Formula  System  Method  Remark  ⟨τph-def⁻¹⟩ at 2 THz (mass difference only) [ns⁻¹]  ⟨τph-def⁻¹⟩ at 3 THz (mass difference only) [ns⁻¹]  ⟨τph-def⁻¹⟩ at 4 THz (mass difference only) [ns⁻¹]  ⟨τph-def⁻¹⟩ at 6 THz (mass difference only) [ns⁻¹]  ⟨τph-def⁻¹⟩ at 8 THz (mass difference only) [ns⁻¹]  ⟨τph-def⁻¹⟩ at 12 THz (mass difference only) [ns⁻¹]
4H-SiC  In(Si) defect, 4H polytype, hexagonal (h) Si site, charge -1, no free-carrier scattering, 1e20 defects/cm³  HSE06 (partly with r²SCAN force constants) + T-matrix and Boltzmann transport  the same calculation in r2SCAN missed its lab check on dopants that give free carriers; from a small supercell, whose images affect the defect strongly  0.87  6.6  44  350  81  65